1. strontium titanium oxide Sr4Ti4O11 [Amm2]: DFT-LDA magnetic moment 0.00 μB per atom
2. B3CCo2Gd2 [P1], at 3 gigapascals: DFT (PBEsol) magnetic moment 1.73 μB per atom
3. Au4BiIn2Sb [Fmmm]: AM05 (remark: doubtful: it relaxed to a cell whose proportions differ from the given one's by over 8%) E_f 0.05 eV per atom
4. cesium lithium chromium hydride Cs2LiCrH6 [P-3m1], magnetic moments reversed on every other (0001) plane: HSE06 hybrid DFT calculated E_gap 4.64 eV
5. Tl4CdHgSi2S8 [P-42m]: DFT (PBEsol) (remark: doubtful) optical extinction coefficient at a wavelength of 589 nm 0.465
6. lithium uranium oxide Li6UO6 [R-3m], +3% (0001) biaxial strain, out-of-plane dimension fixed: DSH calculated smallest valence-to-conduction band gap at the same k-point 6.477 eV
7. intermetallic Cr2Ir3Cu [P4/mmm]: rMGGAC calculated E_gap 0.00 eV
8. BaCaCu4O6 [P21/m]: r2SCAN meta-GGA CBM effective mass 1.08 mₑ
9. magnesium silver aluminum telluride Mg2AgAlTe4 [I-42m], (100) biaxial strain, ε = -1.5%: DSH calculated E_gap 2.97 eV
10. lanthanum iron selenide LaFeSe3 [Pnma], FM spin arrangement: r2SCAN meta-GGA unit-cell edge length a 7.600 Å, b 9.610 Å, lattice parameter c 6.520 Å, density 6.021 g/cm3, mean distance to the closest neighbouring atom 2.592 Å
11. CsRbBrI [P4/mmm], -3% uniaxial strain along [100], other dimensions held: PET-OMAD-S (machine-learned potential) energy difference ΔE with respect to the unstrained lattice 2.547 meV atom⁻¹, uniaxial normal stress (compression negative) -0.557 GPa
12. intermetallic NiCo3Al4 [P4/mmm]: LDA (VWN) D(E) averaged from about 0.2 eV below to about 0.2 eV above EF 0.587 states/eV per atom
13. Cs2S2Se [Cmc21], -1% strain applied along the [001] axis: DFT (PBEsol) directionally averaged hole effective mass (harmonic mean) 2.211 mₑ, energy difference ΔE with respect to the unstrained lattice 0.236 meV atom⁻¹, uniaxial normal stress (compression negative) -0.190 GPa
14. Ta2W3Mo2 [R-3m], +2% biaxial strain in the (0001) plane: r2SCAN meta-GGA unit-cell edge length a 4.597 Å, lattice parameter c 19.09 Å, density 15.77 g/cm3, mean distance to the closest neighbouring atom 2.700 Å, minimum distance from Ta to its nearest neighbors 2.697 Å, distance from Ta to its farthest first-shell neighbor 3.219 Å
15. Pb2CdBeSe4 [P3m1]: HSE06 hybrid DFT calculated smallest valence-to-conduction band gap at the same k-point 1.558 eV
16. intermetallic BaCu2Bi4 [Cmmm], (010) biaxial strain, ε = -0.8%: rev-vdW-DF2 cell volume per atom 28.0 Å³/atom